We ran r²SCAN on a neutral Ta vacancy in hexagonal Ta2Fe3Sn (P63/mmc) (36-atom cell) and found that its density of states within about 0.4 eV of the Fermi level is 0.760 states/eV per atom, its spin polarisation near the Fermi level is 26.73 %, its net spin moment of the cell is 37.38 μB and its largest spin moment on one atom is 2.418 μB.

We ran rev-vdW-DF2 on orthorhombic TaNbGe(001) (Pnma) (12.7 Å film) and found that its calculated band gap is 0.00 eV.

When H substituting for O in cubic SrSiO3 (strontium metasilicate) (Pm-3m) (1 in 24) is calculated with r²SCAN, the calculated widest gap near the Fermi level is 2.475 eV and the calculated gap between filled and empty levels is 0.907 eV.

When tetragonal GeS2 (germanium disulfide) (P42/nmc) is calculated with rev-vdW-DF2, the onset of strong absorption (10 per μm) is 3.122 eV, the reflectance at 589 nm is 24.66 %, the refractive index at 589 nm is 2.959 and the refractive index at 193 nm is 1.798. Measurements on GeS2 (amorphous) find a refractive index of 2.2 (at 589 nm).

We ran TPSS on cubic InGa3P4 (Pm-3m) and found that its calculated band gap is 0.00 eV.

We ran PBEsol on a neutral Hf self-interstitial in hexagonal Hf3C2Sb (P63/mmc) (36-atom cell, from the pure elements) (remark: doubtful: the cell, or its vacuum, may be too small for this result) and found that its formation energy is 4.85 eV.

When a neutral B vacancy (site 3 of 3) in rhombohedral Fe3B7O13Cl (iron chlorine boracite) (R3c) (48-atom cell, from the pure elements) is calculated with PBEsol, the formation energy is 4.78 eV.

When a 2D sheet of rhombohedral CoO8Cl2 (R-3) (1 layer) is calculated with PBEsol+DMFT, the largest lasting moment of a d shell in the paramagnet is 2.862 μB and the largest instantaneous moment of a d shell is 2.889 μB.

We ran r²SCAN on a neutral Ge vacancy (6-fold site) in ZrTiGe2O8 (Cm) (36-atom cell, from the pure elements) (remark: doubtful: it includes the strain energy of another functional's geometry) and found that its formation energy is 11.55 eV.

When a 2D sheet of TiGeTe4 is calculated with HSEsol+SOC, the ionization energy is 4.92 eV.

When monoclinic Hf3TaS2Se6 (P2/m) is calculated with BEEF-vdW, the calculated band gap is 0.00 eV.

We ran PBEsol on tetragonal RhPdNi2Ge2 (P4mm) and found that its density of states within about 0.4 eV of the Fermi level is 0.451 states/eV per atom.

When a neutral Co vacancy in monoclinic MgCoF5 (C2/c) (28-atom cell) is calculated with r²SCAN+rVV10 (remark: not the ground state), the net spin moment of the cell is 15 μB and the largest spin moment on one atom is 3.380 μB.

When a neutral Li vacancy (site 2 of 6) in triclinic Li6CuB4O10 (P1) (42-atom cell, from the pure elements) is calculated with HSE06, the formation energy is 3.55 eV.

We ran r²SCAN on Re substituting for Ta in L12 TaCo3 (1 in 8) and found that its substitution energy is 1.05 eV.

We ran r²SCAN on Ga substituting for Pt in L12 MnPt3 (Pm-3m) (1 in 24) and found that its density of states within about 0.4 eV of the Fermi level is 0.613 states/eV per atom, its spin polarisation near the Fermi level is 17.15 %, its net spin moment of the cell is 36.51 μB and its largest spin moment on one atom is 4.159 μB.